First-principles data

Q: What does HSE06 give for YAl3C3 (space group Pbca)?
A: The calculated bandgap is 0.64 eV.

Q: What does r2SCAN+U give for CuMoO4-III (space group P-1)?
A: The calculated bandgap is 1.26 eV.

Task: estimate the MS2 result for PtCuBe4 (space group F-43m).
Answer: calculated bandgap 0.00 eV

Q: What does HSE06 give for Zn7TlInGe7As16 (space group P1)?
A: The calculated bandgap is 0.69 eV.

Task: estimate the r2SCAN result for FeBiCl4 (space group C2/m).
Answer: calculated bandgap 0.88 eV

Q: What does HSE06 give for Re2WNiZn2O14 (space group P-31c)?
A: The calculated bandgap is 2.76 eV.

Task: estimate the HSE06 result for Al4O11As2 (space group P-1).
Answer: calculated bandgap 4.82 eV

Q: What does HSE06+D3 give for Al2GaTe3 (space group C2/m)?
A: The calculated bandgap is 1.04 eV.